With r2SCAN+rVV10, we obtain for a C atom (bonded to H and 2 C; one of 3 alike) of intact adsorbed aniline on bare (0001)-oriented slab of hexagonal La2O3 (adsorption density 0.83 nm⁻²) a bonded C–H distance of 1.08 angstrom, a minimum C–C bond length of 1.39 angstrom, a length of the longest carbon–carbon bond of 1.41 angstrom and a height z (z = 0 at the top heavy atom of the adsorbate-free surface) of 2.4 angstrom.
Calculations on a complex of a gallium substitutional on aluminum and a lanthanum substitutional on aluminum in corundum (Al2O3) (q = 0) with DFT (r2SCAN) (remark: such values missed their lab check) yield an initial-state O 1s core-level shift (CLS, binding-energy scale) from pristine bulk for one atom in the shell 3.9 Å from the defect center, higher in value of the shell's 2 site classes of -0.03 eV and an initial-state ΔBE(O 1s) vs. defect-free crystal (single atom at r = 4.3 Å from defect center) of 0.32 eV.